single Ir adatom at an A-type step on Ir(111) with Mg in every other edge site by transition-state theory on PBEsol with r²SCAN+rVV10's prefactor (remark: the same calculation in r2SCAN+rVV10 missed its lab check on barriers; the adatom is metastable, as it's lower once it enters or rearranges the surface; the added element's arrangement is assumed) → Γ_edge per path for hops along the step foot at 25 °C 8.9e-13 s⁻¹, Γ_edge per path for hops along the step foot at 100 °C 7.8e-08 s⁻¹, Γ_edge per path for hops along the step foot at 250 °C 0.034 s⁻¹, Γ_edge per path for hops along the step foot at 400 °C 45 s⁻¹
single Rh adatom at an A-type step on Rh(111) with Si in every other edge site by transition-state theory on r²SCAN+rVV10 with PBEsol's prefactor (remark: this method missed its lab check on barriers; the adatom is metastable, as it's lower once it enters or rearranges the surface; the slab's magnetism may be an artefact; the added element's arrangement is assumed) → Γ_edge per path for hops along the step foot at 25 °C 0.010 s⁻¹, Γ_edge per path for hops along the step foot at 100 °C 8.8 s⁻¹, Γ_edge per path for hops along the step foot at 250 °C 20000 s⁻¹, Γ_edge per path for hops along the step foot at 400 °C 1.4e+06 s⁻¹
isolated Au adatom on Cu(111) at an A step (square microfacet) by transition-state theory on r²SCAN+rVV10 (remark: this method missed its lab check on barriers) → Γ_edge per path for hops along the step foot at 25 °C 1.4e+07 s⁻¹, Γ_edge per path for hops along the step foot at 100 °C 1.5e+08 s⁻¹, Γ_edge per path for hops along the step foot at 250 °C 2.4e+09 s⁻¹, Γ_edge per path for hops along the step foot at 400 °C 1.1e+10 s⁻¹
lone Mo adatom on stepped Ru(0001) at the B step (triangular microfacet) by transition-state theory on RPBE with PBEsol's prefactor (remark: the same calculation in r2SCAN+rVV10 missed its lab check on barriers) → Γ_edge per path for hops along the step foot at 25 °C 5.0 s⁻¹, Γ_edge per path for hops along the step foot at 100 °C 1100 s⁻¹, Γ_edge per path for hops along the step foot at 250 °C 510000 s⁻¹, Γ_edge per path for hops along the step foot at 400 °C 1.5e+07 s⁻¹